First-principles data

formula; space group; system; functional; result
trigonal Ge₃SiC₂; P3m1, #156; pressure: 4 GPa; r2SCAN; "cell parameter a 3.585 Å; unit-cell parameter c 8.634 Å; density 4.666 g/cm^3; average nearest-neighbor distance 2.055 Å; shortest Si–X distance (X in the first shell) 2.281 Å; largest Si–ligand distance in the first coordination shell 2.322 Å"
tetragonal YVAs₂; P4/mmm, #123; +1.5% biaxial strain parallel to (001); PBEsol; "cell parameter a 3.921 Å; unit-cell parameter c 5.415 Å; density 5.779 g/cm^3; average nearest-neighbor distance 2.708 Å; shortest Y–X distance (X in the first shell) 2.708 Å; largest Y–ligand distance in the first coordination shell 2.772 Å"
monoclinic SnGe₃Si₂N₈; Pm, #6; under uniaxial strain of -1.6% in the [010] direction; PBEsol; "cell parameter a 7.996 Å; b lattice parameter 3.023 Å; unit-cell parameter c 8.093 Å; density 4.916 g/cm^3; average nearest-neighbor distance 1.794 Å; shortest N–X distance (X in the first shell) 1.704 Å"
monoclinic TaWS₄; Cm, #8; -; PBE+D3(BJ); "cell parameter a 12.04 Å; b lattice parameter 3.227 Å; unit-cell parameter c 11.21 Å; density 7.610 g/cm^3; average nearest-neighbor distance 2.427 Å; lattice parameter β (conventional cell) 99.03 deg"